Computed values

GaMe3 adsorbed on bare diamond(100), with symmetric dimers (2×1), coverage 0.99 per nm², intact / r2SCAN+rVV10 (remark: partly dissociated, with a bond stretched by over 18%; at best metastable, as a reacted form is lower in r2SCAN+rVV10) / min. d(Ga–C), adsorbate Ga to surface C 2.17 angstrom / shortest bond from adsorbate C to surface C 1.56 angstrom / largest change in Ga-C bond length on adsorption 0.373 angstrom
TMGa on the bare TaC(100) surface, coverage 0.78 per nm², intact / rev-vdW-DF2 / min. d(Ga–C), adsorbate Ga to surface C 2.15 angstrom